According to HSEsol, the (11-20) surface of Sc2Te3 (R-3) (7.0 Å film) has an ionisation energy of 6.10 eV. At the MS0 level, Al4CdAsP3S (Pm, No. 6) shows an absorption edge at α = 10 μm⁻¹ of 3.692 eV, an optical reflectance for 589 nm light of 22.62 %, a refractive index at 589 nm of 2.814, an imaginary part of the refractive index at 589 nm of 0.000, a refractive index at 193 nm of 2.003 and an imaginary part of the refractive index at 193 nm of 2.633. According to HISS, a slab model of the (010) surface of BiSb3Te6 (≈8-Å-thick layer with the outermost Te substituted by S, indices in the ordered crystal's lattice basis) has an ionisation energy of 5.41 eV. According to vdW-DF2, an ultrathin sheet of vanadium ditelluride (R3m, No. 160) (number of layers: 1) has a CBM depth below vacuum of 5.11 eV. According to r2SCAN+D3(BJ), MoNbS4 (Cm, No. 8) has a density of states within about 0.2 eV of the Fermi energy of 0.460 states/eV per atom. At the PBEsol+DMFT level, Ga substituting for Sn (Ga_{Sn}) in CrZnSnSe4 (Imma, No. 74) (on 1 of 4 sublattice sites) shows a largest screened d-shell local moment in the paramagnetic phase of 3.501 μB and a maximum instantaneous local moment of a d shell of 3.689 μB. According to r²SCAN, the (100) PdCo6 surface (I4/mmm, No. 139) (film thickness 3.8 Å) has a mean nearest-neighbor separation of 2.310 angstrom, a slab thickness d between the centres of the outermost atoms of 3.584 angstrom and a minimum interatomic distance of 2.163 angstrom. At the r²SCAN level, the (10-10) CuNiSr2 surface (P6_3/mmc, No. 194) (film thickness 3.6 Å) shows a mean nearest-neighbor separation of 2.607 angstrom, a slab thickness d between the centres of the outermost atoms of 3.160 angstrom and a minimum interatomic distance of 2.358 angstrom. At the HSE06 level, the (100) surface of Co4PtNi8 (C2/m) (3.9 Å film) shows a density of states within about 0.2 eV of the Fermi energy of 0.220 states/eV per atom, a spin polarization near the Fermi level of 5.98 % and a largest atomic spin magnetic moment of 2.326 μB. At the PBEsol level, P substituting for N (P_{N}) (site 3 of 3) in Ta5HfN6 (P-3m1, No. 164) (on 1 of 24 sublattice sites) shows a substitution energy E_sub of 2.55 eV. According to PBEsol, neutral B in an interstitial position (B_{i}) in Ga9ZrSc2 (P4/mmm, No. 123) (48-atom host supercell, chemical potentials taken from the elemental phases) has a defect formation energy of 1.96 eV. According to r²SCAN, As substituting for Sn (As_{Sn}) in SnCuPd2 (P4/mmm, No. 123) (on 1 of 8 sublattice sites) has a substitution energy E_sub of 0.91 eV. At the HSE06 level, the (010) surface of AgInZrTe3 (P21/m) (4.1 Å film) shows a CBM depth below vacuum of 4.08 eV. According to PET-MAD-S 1.6 (machine-learned potential), Ta substituting for V in FrVN2 (Fd-3m) (1 in 8) has a substitution energy E_sub of -0.74 eV. At the AM05 level, Ag substituting for Cu (Ag_{Cu}) in CuPt7 (Fm-3m, No. 225) (on 1 of 4 sublattice sites) shows a density of states within about 0.4 eV of the Fermi energy of 1.179 states/eV per atom. At the PBEsol level, PbS2 (Pa-3) shows a calculated band gap E_g of 0.63 eV. At the HSE06 level, MgAsTe2Br (C2/m, No. 12) shows a mean atomic volume of 30.8 Å³/atom. According to HSE12, the (100) InSc2Y3N6 surface (C2/m, No. 12) (film thickness 5.0 Å) has an ionisation energy of 3.16 eV. According to HSE06, a neutral Cu antisite on the Si site (Cu_{Si}) (site 3 of 3) in Cu4Ca2Si3P (P4mm, No. 99) (40-atom host supercell, chemical potentials taken from the elemental phases) (remark: doubtful: it includes the strain energy of another functional's geometry) has a defect formation energy of 0.86 eV. At the SOGGA level, Sn substituting for In in Ca8PtIn2 (P-1) (1 in 6) (remark: doubtful: it includes the strain energy of another functional's geometry) shows a substitution energy E_sub of -0.85 eV. According to HSE06, a neutral Pt antisite on the Ta site (Pt_{Ta}) in AlPtTa (F-43m, No. 216) (periodic cell with 24 atoms) has a calculated HOMO-LUMO energy gap ΔE_HL of 0.000 eV. According to HSE06, the (100) Rh2Ti2Y surface (I4/mmm, No. 139) (film thickness 8.4 Å) has a work function of 3.51 eV. At the r²SCAN level, Ta substituting for Hf (next to 3 N) in Hf3Zr3CN3 (Cm) (1 in 9) shows a density of states within about 0.4 eV of the Fermi energy of 0.411 states/eV per atom. At the r2SCAN+SOC level, the (110) AuPt2 surface (I4/mmm, No. 139) (film thickness 5.9 Å) (remark: doubtful: it includes the strain energy of another functional's geometry) shows a surface energy γ of 1.78 J/m^2. At the MACE-MPA-0 (machine-learned potential) level, Ta substituting for Ca in Ca6YSe8 (I4/mmm) (1 in 12) shows a substitution energy E_sub of 3.20 eV. At the HISS level, Al substituting for Zn (next to 3 Au and 9 Zn) in AuZn5 (P-62m) (20% Al) shows a density of states within about 0.4 eV of the Fermi energy of 0.120 states/eV per atom. According to HSE12s, HgPb2Br4 (C2/m) has a calculated direct band gap of 1.980 eV. At the HSE06 level, a neutral Al self-interstitial (Al_{i}) in AlGaNP (Pmn2_1, No. 31) (periodic cell with 32 atoms) shows a calculated widest band gap in the vicinity of the Fermi level of 0.884 eV and a calculated HOMO-LUMO energy gap ΔE_HL of 0.000 eV. According to HSE06, Sc substituting for Zr in Cs2ZrO3 (Cmcm) (1 in 6) has a substitution energy E_sub of 3.00 eV. At the vdW-DF-cx level, Al6Ti12CN5 (P-31m, No. 162) shows a density of states within about 0.4 eV of the Fermi energy of 0.445 states/eV per atom. According to r²SCAN, the (100) Mn2LaGeSi surface (I4mm, No. 107) (film thickness 8.0 Å) (remark: doubtful) has a work function of 3.94 eV. According to PBEsol, a neutral vacant Te site (Va_{Te}) (3-fold site) in a sheet of Te2Se (periodic cell with 48 atoms) (remark: doubtful) has a CBM depth below vacuum of 4.78 eV.